DFT results

## calcium molybdenum oxide Ca3MoO5 (C2/m)
DFT-r2SCAN results
enthalpy of formation: -2.85 eV/atom

## PdS2O7 (P63/m)
vdW-DF-cx results
enthalpy of formation: -1.01 eV/atom

## AlTiNS2 (Cm)
r2SCAN+rVV10 results
enthalpy of formation: -1.51 eV/atom

## cobalt palladium arsenide Co3PdAs2 (P4mm)
DFT-r2SCAN results
enthalpy of formation: -0.10 eV/atom

## ruthenium silver phosphide Ru2AgP3 (Pm)
r2SCAN+rVV10 results
enthalpy of formation: -0.49 eV/atom

## La-Ga-Al compound LaGa2Al2 (I4/mmm)
DFT-r2SCAN results
enthalpy of formation: -0.55 eV/atom

## silver vanadium oxide Ag3VO4 (R3m)
DFT-r2SCAN results
enthalpy of formation: -1.21 eV/atom

## NiIn2Sb3 (P2)
r2SCAN+rVV10 results
enthalpy of formation: -0.18 eV/atom